DFT results

formula & method & result \\
\hline
CO bound to the (001) face of NaF & PBE-D3 & adsorbate–site distance 2.77 angstrom; VL shift 0.048 eV \\
CH4 on Ca in MgO(001) at +2% strain & PBE-D3 & adsorbate–site distance 3.04 angstrom; VL shift -0.18 eV \\
PH$_3$ adsorbate at the zinc center in the (001) surface of MgO & PBE-D3 & adsorbate–site distance 2.74 angstrom; VL shift -0.41 eV \\
N2 on Na in LiF(001) at +2% strain & PBE-D3 & adsorbate–site distance 2.74 angstrom; VL shift -0.13 eV \\
C2H4 on Ca in MgO(001) at −2% strain & PBE-D3 & adsorbate–site distance 3.01 angstrom \\
N$_2$ adsorbed on NaF(001) under +1% strain & PBE-D3 & adsorbate–site distance 2.69 angstrom; VL shift -0.034 eV \\